Crystal	System	Theory	Remark	Gain in potential energy (at 1.3 fs) [eV]	Gain in potential energy (at 9.8 fs) [eV]	Gain in potential energy (at 18.4 fs) [eV]	Gain in potential energy (at 27 fs) [eV]	Gain in potential energy (at 35.7 fs) [eV]	Gain in potential energy (at 47.2 fs) [eV]
clean monoclinic HfO₂(1̄11) surface	one impact of a neutral 25 eV Kr atom, perpendicular impact on a slab at 0 K, lateral offsets of 0.80 Å from O lying 1.2 Å below the uppermost host atom and 1.59 Å from Hf lying 1.2 Å below it, depth negative above that atom	r²SCAN molecular dynamics	one trajectory, not a mean	-0.04	-0.06	0.11	1.37	5.84	12.32